Simulation summary

hydroxylated alpha-phase Al2O3 (0001) with 15.3 × 10¹⁴ bridging OH groups per cm², surface O atom (bonded to H and 2 Al, and to Al of the adsorbate; donating 2 H bonds to O; 0.1 Å above the adsorbate-free surface's top heavy atom) beside intact adsorbed AlH3(NEtMe2), at a coverage of 0.73/nm² by HSE06 ΔSCF on r²SCAN+rVV10 geometries (remark: its lab check passed, but had no case like this) => E_B(O 1s) (adsorbate-free surface E_vac = 0, calibrated to one experimental line) 536.08 eV, O 1s binding energy shift relative to the substrate peak 1.93 eV
bare zinc-blende ZnS(110), O atom (bonded to C, and to Zn of the surface) of intact adsorbed acetic acid, at a coverage of 0.82/nm² by HSE06 ΔSCF on r²SCAN+rVV10 geometries (remark: its lab check passed, but had no case like this) => E_B(O 1s) (adsorbate-free surface E_vac = 0, calibrated to one experimental line) 538.05 eV
β-Si3N4 (0001) surface without adsorbates, O atom (bonded to C and Al, and to Si of the surface) of intact adsorbed AlMe2(OiPr), at a coverage of 0.67/nm² by HSE06 ΔSCF on r²SCAN+rVV10 geometries (remark: its lab check passed, but had no case like this; the surface is metastable, as it has a lower form; at best metastable, as a reacted form is lower) => E_B(O 1s) (adsorbate-free surface E_vac = 0, calibrated to one experimental line) 539.13 eV
hydroxylated α-cristobalite SiO2(101) (single silanols, 4.9 OH/nm²), surface O atom (bonded to Si, and to Sb of the adsorbate; 0.4 Å below the adsorbate-free surface's top heavy atom) beside the adsorbed product of the step O-Sb(NMe2)2* + H2S → O-Sb(NMe2)(SH)* + HNMe2 (earlier: Sb(NMe2)3 binds at O-H and loses NMe2 as HNMe2), at a coverage of 0.61/nm² by PBEsol ΔSCF on r²SCAN+rVV10 geometries (remark: its lab check passed, but had no case like this; the product may have lower forms; less sure, as electrons probably drifted into a level that the hole pulls down) => E_B(O 1s) (adsorbate-free surface E_vac = 0, calibrated to one experimental line) 536.89 eV, O 1s binding energy shift relative to the substrate peak -1.06 eV
fluorinated wurtzite ZnO(10-10) with 11.9 F per nm², surface O atom (bonded to 3 Zn; 2.7 Å below the adsorbate-free surface's top heavy atom) beside intact adsorbed SiMe2(NMe2)2, at a coverage of 0.75/nm² by HSE06 ΔSCF on r²SCAN+rVV10 geometries (remark: its lab check passed, but had no case like this; the surface is metastable, as it has a lower form; a bond of the surface opens) => E_B(O 1s) (adsorbate-free surface E_vac = 0, calibrated to one experimental line) 536.54 eV, O 1s binding energy shift relative to the substrate peak -0.71 eV
non-crystalline HfO2 carrying 6.7 OH per nm² of surface, surface O atom (bonded to 3 Hf, and to Si of the adsorbate; 3.5 Å below the adsorbate-free surface's top heavy atom) beside intact adsorbed SiH3Cl, at a coverage of 0.84/nm² by PBEsol ΔSCF on r²SCAN+rVV10 geometries (remark: its lab check passed, but had no case like this; one small patch, and a learned potential made the glass; at best metastable, as a reacted form is lower) => E_B(O 1s) (adsorbate-free surface E_vac = 0, calibrated to one experimental line) 535.35 eV, O 1s binding energy shift relative to the substrate peak 0.84 eV
hydroxylated hexagonal La2O3(0001) surface at a coverage of 10.0 OH nm⁻², surface O atom (bonded to H and 2 La, and to Al of the adsorbate; donating an H bond to O; 0.1 Å above the adsorbate-free surface's top heavy atom) beside the adsorbed product of the step O-AlMe(OiPr)* + H2O → O-Al(OH)(OiPr)* + CH4 (earlier: AlMe2(OiPr) monomer binds at O-H and loses Me as CH4), at a coverage of 0.83/nm² by PBEsol ΔSCF on r²SCAN+rVV10 geometries (remark: its lab check passed, but had no case like this; one of several forms of this termination; the surface is metastable, as it has a lower form; the product may have lower forms; a little less sure, as it converged slowly) => E_B(O 1s) (adsorbate-free surface E_vac = 0, calibrated to one experimental line) 535.28 eV
bare W(110), O atom (bonded to C, and to W of the surface) of intact adsorbed W(CO)6, coverage 0.88 per nm² by RPBE ΔSCF on r²SCAN+rVV10 geometries (remark: its lab check passed, but had no case like this; partly dissociated, with a bond stretched by over 18%; at best metastable, as a reacted form is lower) => O 1s binding energy (referenced to the Fermi level, calibrated to one measured line) 531.05 eV
TiN(001)/monoclinic HfO2(010)/TiN(001) capacitor with excess oxygen (7.5 atoms/nm²), O atom (bonded to 2 Ti at 1.92 to 1.94 Å and 1 Hf at 2.10 Å; bonded to the added Ti; 2.0 Å into the monoclinic HfO2(010) from the electrode's outer plane) at Ti on Hf's site (2.9 Å into the monoclinic HfO2(010) from the electrode's outer plane) in a stack by LAK ΔSCF on r²SCAN geometries (remark: atoms' shifts narrowly missed their lab check; one small model of the interface; the oxide's binding energies are probably too high) => O 1s BE (vs. E_F, calibrated to one measured line) 529.96 eV
hydroxylated bixbyite In2O3(111), with 3.4 bridging OH per nm², O atom (in C2H3O2; bonded to C, and to In of the surface; one of 2 alike) of the adsorbed product of the step OH* + AcOH → OAc* + H2O, coverage 0.56 per nm² by r²SCAN ΔSCF on r²SCAN+rVV10 geometries (remark: the product may have lower forms) => E_B(O 1s) (adsorbate-free surface E_vac = 0, calibrated to one experimental line) 536.15 eV, O 1s binding energy shift relative to the substrate peak 2.28 eV, O 1s XPS shift due to initial-state effects, measured from the substrate's own peak 0.87 eV, relaxation contribution to the O 1s chemical shift with respect to the substrate peak 1.41 eV
OH/H-terminated Si(100)-(2×1) (one of each per dimer, all OH on the same side of the dimer row), surface O atom (bonded to H and Si, and to Si of the adsorbate; donating an H bond to O; 0.1 Å below the adsorbate-free surface's top heavy atom) beside intact adsorbed SiH2, at a coverage of 0.85/nm² by PBEsol ΔSCF on r²SCAN+rVV10 geometries (remark: its lab check passed, but had no case like this; the surface is metastable, as it has a lower form; at best metastable, as a reacted form is lower) => E_B(O 1s) (adsorbate-free surface E_vac = 0, calibrated to one experimental line) 537.79 eV
clean p(2×2)-reconstructed Si0.5Ge0.5(100) surface with asymmetric dimers, O atom (bonded to 2 Si of the surface) of reacted O2 (split into O (on Si) and O (on Ge and Si)), at a coverage of 0.82/nm² by r²SCAN ΔSCF on r²SCAN+rVV10 geometries (remark: one random arrangement of the alloy; other products may be lower) => E_B(O 1s) (adsorbate-free surface E_vac = 0, calibrated to one experimental line) 535.81 eV
monoclinic HfO2(010) between Mo(110) electrodes with 5.6 more O per nm², O atom (bonded to 4 Hf at 2.15 to 2.33 Å; 2.4 Å from the defect's centre; 4.1 Å into the monoclinic HfO2(010) from the electrode's outer plane) at H on O's site (1.8 Å into the monoclinic HfO2(010) from the electrode's outer plane) in a stack by LAK ΔSCF on r²SCAN geometries (remark: atoms' shifts narrowly missed their lab check; one small model of the interface; the oxide's binding energies are probably too high) => O 1s BE (vs. E_F, calibrated to one measured line) 531.30 eV
β-Ga2O3 (010) surface without adsorbates, O atom (bonded to H and C; donating an H bond to O) of intact adsorbed HCOOH, at a coverage of 0.73/nm² by PBEsol ΔSCF on r²SCAN+rVV10 geometries (remark: its lab check passed, but had no case like this; the surface is metastable, as it has a lower form; at best metastable, as a reacted form is lower; a bond of the surface opens) => E_B(O 1s) (adsorbate-free surface E_vac = 0, calibrated to one experimental line) 537.81 eV, O 1s binding energy shift relative to the substrate peak 1.39 eV
hydroxylated (001) face of anatase-phase TiO2 bearing 4.7 terminal OH groups per square nanometer, surface O atom (bonded to H and 2 Ti; 0.9 Å below the adsorbate-free surface's top heavy atom) beside reacted MeSO3H (split into CH3O3S (on Ti) and H (on O)), at a coverage of 0.78/nm² by HSE06 ΔSCF on r²SCAN+rVV10 geometries (remark: its lab check passed, but had no case like this; the real surface's full reconstruction is left out; other products may be lower) => E_B(O 1s) (adsorbate-free surface E_vac = 0, calibrated to one experimental line) 537.07 eV, O 1s binding energy shift relative to the substrate peak 1.32 eV
bare CoSi2(111) slab whose topmost trilayer is Si–Co–Si, O atom (bonded to H and C, and to Si of the surface) of intact adsorbed tBuOH, at a coverage of 0.91/nm² by PBEsol ΔSCF on r²SCAN+rVV10 geometries (remark: its lab check passed, but had no case like this) => O 1s binding energy (referenced to the Fermi level, calibrated to one measured line) 533.47 eV